Computed values

crystal  system  functional  remark  log10 of the forward rate constant in s⁻¹ (200 °C)  log10 of the forward rate constant in s⁻¹ (300 °C)  log10 of the forward rate constant in s⁻¹ (400 °C)
CH₃CH(CH₃)OH(ad) → CH₃C(CH₃)OH(ad) + H(ad) on Mo(110) with toluene precoverage 1.1 nm⁻²  1.75 nm² cell  harmonic transition-state theory on r2SCAN+rVV10//rev-vdW-DF2  the same calculation in rev-vdW-DF2 missed its lab check on clean surfaces' barriers; may be too fast, as any rise to the separated fragments isn't counted  4.6  6.0  6.9